Simulation summary

Q: What does HSE06 give for an aluminum–aluminum defect pair (Al_Y–Al_Y) in cubic yttria (Ia3̄) (charge -1, spin 1/2, on the Y site with 6 O at a mean 2.28 Å and the Y site with 6 O at a mean 2.28 Å, about C1 symmetry, nucleus: Y with 6 O at 2.24 to 2.39 Å, 3.83 Å from the atom with the most spin) (remark: hardly checked against measurements for such a metal; the orbital term is left out, and may be large; the isotropic part lacks core polarization)?
A: The smallest-magnitude principal value of the ⁸⁹Y hyperfine tensor is -16.9 MHz, the yttrium-89 principal hyperfine coupling of intermediate magnitude is -17.9 MHz and the largest-magnitude principal component of A(⁸⁹Y) is -24.5 MHz.